Simulation summary

Within DFT-PBEsol, PbPt4Ge6P6(01-12) surface [#148] is found to have a surface energy σ of 1.30 J/m^2.